Simulation summary

Cl6 Li1 Ru1 in P-1
functional: DFT-HSE06
largest spin moment on one atom: 2.046 μB

Mg3TiRh4 in R-3m
functional: PET-MAD-S 1.6 (machine-learned potential)
volume: 15 Å³/atom

Rb2KPdCl5F in Cm
functional: DFT-r2SCAN
energy of formation: -1.7 eV/atom

Al7 Sr2 Zn1 in P-4m2
functional: SevenNet-0 (machine-learned potential)
elastic constant C44: 10.71 GPa
Poisson's ratio (Hill average): 0.382
longitudinal speed of sound in a polycrystal: 4.549 km/s
transverse speed of sound in a polycrystal: 1.985 km/s
elastic Debye temperature: 237.4 K

gamma′-TaCo3, +2.4% isotropic strain within the (111) plane
functional: HISS+SOC
density of states within about 0.2 eV of the Fermi level: 0.316 states/eV per atom
mean Fermi velocity: 4.360 10⁵ m/s
energy relative to the unstrained cell: 24.26 meV/atom
mean in-plane stress, positive in tension: 13.36 GPa

W3Ge4 in I4/mmm
functional: SevenNet-0 (machine-learned potential)
shear modulus (Hill average): 25.90 GPa
Young's modulus (Hill average): 73.75 GPa
elastic constant C11: 190.0 GPa
elastic constant C12: 168.1 GPa
elastic constant C13: 117.0 GPa
elastic constant C33: 268.8 GPa

Cl1 Sb1 Se1 in C2/m, +2% isotropic strain within the (100) plane
functional: rVV10
lowest optical phonon at the zone centre (negative if imaginary): 34.03 cm⁻¹

Cl6 Ge1 Sr1 in Fm-3m
functional: DFT-PBEsol
remark: doubtful
hole mass (harmonic mean over directions): 2.118 m_e